formula	symmetry	method	remark	energy of formation [eV/atom]
cubic Co3Se4V	P-43m, cubic	DFT (PBEsol)	-	-0.36
PtAg	P-6m2	DFT (PBEsol)	-	-0.03
tetragonal Ag3La4Pd	P4/mmm, tetragonal	hybrid DFT (HSE06)	doubtful: it includes the strain energy of another functional's geometry	-0.42
CsK3AuCl3	Pm-3m	hybrid DFT (HSE06)	-	-1.57
Rb3KS2	P-4m2	DFT (r2SCAN)	-	-1.22
cubic HfInIrRu	F-43m, cubic	mBEEF	-	-0.68
tetragonal NiPd2Sc3	P4/mmm, tetragonal	DFT-LDA	-	-0.78
ZnAl2SnO6	P-3m1	SevenNet-0+D3(BJ) (machine-learned potential)	-	-2.21